First-principles data

- Ca₂MgTe₃ (calcium magnesium telluride) [Cmc2₁]: r2SCAN+rVV10 static relative permittivity εr screening a point charge 13.9
- LaY₂B₆ (lanthanum yttrium boride) [R3̄m], (101̄1) face: DFT-r2SCAN γ_surf 1.4 J m-2
- Cu₂NiIn intermetallic [Cmcm], (001) face: RPBE adsorption energy of CO calculated with the RPBE functional -1.19 eV
- NiAs-type VP, (101̄1) face: DFT-r2SCAN γ_surf 2.0 J m-2
- TaCo3 [P63/mmc]: DFT-r2SCAN max. atomic moment 1.10 μ_B, spontaneous magnetization 0.00 T, magnitude of the spin polarisation of the Fermi-level density of states 0.00 %, energy change from FM to the most stable non-FM ordering -5 meV per magnetic atom
- LaCoO₃ (lanthanum cobalt oxide) [P1̄]: r2SCAN+U shear modulus 75 GPa, E-modulus 198 GPa; vs measured: LaCoO3 (R-3c): Young's modulus 83 GPa (ceramic)
- Zr9C6As4 [P-3m1]: DFT-r2SCAN compression modulus 176 GPa
- Fe₇Au₂Al intermetallic [Pmma]: DFT-r2SCAN formation enthalpy 0.0 eV/atom
- SrTa₂O₆ (strontium tantalum oxide) [Pnma], oxygen-site vacancy (V_O): r2SCAN, against HSE06's band edges depth ΔE of the deepest defect level from the closer of Ec and Ev 0.74 eV
- PdBe₄Zn intermetallic [F4̄3m]: DFT-r2SCAN atomic volume 10 Å³ per atom
- ZrPb₂ intermetallic [I4/mcm], (211) face: DFT-r2SCAN γ_surf 0.8 J m-2
- Mg₃Ti₄N₄ (magnesium titanium nitride) [P3̄m1]: DFT-r2SCAN ρ 3.91 g cm⁻³, signed distance to the hull of all other phases (positive above) 104 meV/atom, crystal binding energy relative to isolated atoms 5.22 eV/atom, DOS at the Fermi level 0.23 per eV per atom
- Mg₃Mo₃O₈ (magnesium molybdenum oxide) [P2₁]: r2SCAN+U computed direct gap Eg^dir 1.52 eV
- HfC (hafnium carbide) [P6₃/mmc]: DFT-r2SCAN ρ 12.66 g cm⁻³, crystal binding energy relative to isolated atoms 7.99 eV/atom, DOS at the Fermi level 0.136 per eV per atom; vs measured: HfC (B1, Fm-3m): cohesive energy 1510 kJ/mol; HfC (Fm-3m): density 12.6 g/cm³ (298 K)
- LiMgAlS₃ (lithium magnesium aluminum sulfide) [Cc]: DFT-r2SCAN net magnetization 0.0 μB/atom
- Os₃Ir intermetallic [P6₃/mmc], (0001) face: DFT-r2SCAN γ_surf 2.7 J m-2